Computed values

InAl3N2As2 (P3m1) was studied in r2SCAN (remark: doubtful: it includes the strain energy of another functional's geometry), where its E_form equals -0.45 eV atom⁻¹.
orthorhombic ZrMo2B4 (Immm, no. 71) was studied in r2SCAN+D3(BJ)-ATM, where its E_form equals -0.70 eV atom⁻¹.
Within r2SCAN, orthorhombic Cs2CuMnI2Cl4 (Fmmm, no. 69) is found to have an E_form of -1.48 eV atom⁻¹.
cubic Sc4Ge3 (I-43d, no. 220) was studied in rev-vdW-DF2, where its E_form equals -0.86 eV atom⁻¹.
Within rVV10, monoclinic RhMnNi2Se8 (C2/m, no. 12) (remark: not the ground state) is found to have an E_form of -0.32 eV atom⁻¹.
Within PBEsol, InYZn (P-62m) is found to have an E_form of -0.48 eV atom⁻¹.
Within PET-OMAD-S (machine-learned potential), orthorhombic Sn6Ge2Te5Se3 (Immm, no. 71) is found to have an E_form of -0.27 eV atom⁻¹.
monoclinic Hf4Mn2Fe5Co (C2/m, no. 12) was studied in r2SCAN (remark: doubtful), where its E_form equals -0.26 eV atom⁻¹.
As measured, GaSb (F-43m) has a formation enthalpy of -41.8 kJ/mol (298 K). Within r2SCAN, GaSb (R-3m) is found to have an E_form of -0.15 eV atom⁻¹.
ZrSe3 (P21/m) was studied in PET-MAD-S 1.6 (machine-learned potential) (remark: doubtful: it includes the strain energy of another functional's geometry), where its E_form equals -1.24 eV atom⁻¹.
monoclinic Sr2AlTe4 (P2_1/m, no. 11) was studied in PET-OMAD-S (machine-learned potential), where its E_form equals -1.10 eV atom⁻¹.
BaSr2Ag6 (P6/mmm) was studied in r2SCAN, where its E_form equals -0.28 eV atom⁻¹.
Within r2SCAN, Y4Ru2Ag (R-3m) is found to have an E_form of -0.32 eV atom⁻¹.
Within SCAN+rVV10, La4Zr3TiSi4 (I-42m) is found to have an E_form of -0.62 eV atom⁻¹.
Experimentally, Al2SiO5 (sillimanite, Pnma) has a formation enthalpy of -2587.8 kJ/mol (298 K). Al2SiO5 (Cmcm) was studied in vdW-DF-cx (remark: doubtful: it includes the strain energy of another functional's geometry), where its E_form equals -3.03 eV atom⁻¹.
Within r2SCAN, rhombohedral Ti2Pt2GeSi (R3m, no. 160) is found to have an E_form of -1.02 eV atom⁻¹.
tetragonal MgRh2Al (P4/mmm, no. 123) was studied in PBEsol, where its E_form equals -0.81 eV atom⁻¹.
Within MACE-MPA-0 (machine-learned potential), IrRh2Ni2Al5 (R3m) is found to have an E_form of -0.88 eV atom⁻¹.
Au3In3Sn (R-3) was studied in HSE06 (remark: doubtful: it includes the strain energy of another functional's geometry), where its E_form equals -0.11 eV atom⁻¹.
triclinic Ta2AgF12 (P-1, no. 2) was studied in PET-MAD-S 1.6 (machine-learned potential) (remark: doubtful: it includes the strain energy of another functional's geometry), where its E_form equals -3.04 eV atom⁻¹.
Within r2SCAN+D3(BJ), a nanosheet of rhombohedral Zn2In2S5 (R3m, no. 160) (thickness 1 layer) is found to have an E_form of -0.77 eV atom⁻¹.
Within PET-OMAD-S (machine-learned potential), tetragonal Ti4Rh5Al (P4/mmm, no. 123) is found to have an E_form of -0.83 eV atom⁻¹.
When MgMoO4 (C2/m) is measured, the formation enthalpy is -2.466 eV/atom (298 K, EMF). beta-MgMoO4 (C2/m, no. 12) was studied in optB88-vdW (remark: doubtful: it includes the strain energy of another functional's geometry), where its E_form equals -2.60 eV atom⁻¹.
monoclinic In6P2As3Sb (P2/m, no. 10) was studied in LDA (remark: doubtful: it includes the strain energy of another functional's geometry), where its E_form equals -0.03 eV atom⁻¹.
Within r2SCAN, orthorhombic Al3InNPAs2 (Pmm2, no. 25) is found to have an E_form of -0.59 eV atom⁻¹.
monoclinic Ta2WTe6 (C2/m, no. 12) was studied in rev-vdW-DF2, where its E_form equals -0.23 eV atom⁻¹.
Within SevenNet-l3i5 (machine-learned potential), tetragonal Tl4NiPtBr8 (I4/mmm, no. 139) is found to have an E_form of -0.70 eV atom⁻¹.
Within r2SCAN, tetragonal U2Fe2Sn (P4/mbm, no. 127) is found to have an E_form of 0.10 eV atom⁻¹.
A nanosheet of monoclinic MnGeS4 (C2/m, no. 12) (thickness 1 layer) was studied in r2SCAN+rVV10, where its E_form equals -0.57 eV atom⁻¹.
Within OFR2, rhombohedral Ni3Si4 (R-3m, no. 166) (remark: doubtful: it includes the strain energy of another functional's geometry) is found to have an E_form of -0.40 eV atom⁻¹.
Within MACE-MPA-0 (machine-learned potential), tetragonal ZnHgBa4Cu2O8 (I4/mmm, no. 139) is found to have an E_form of -1.81 eV atom⁻¹.
Within PBEsol, Mo4CoGaS8 (F-43m) is found to have an E_form of -0.79 eV atom⁻¹.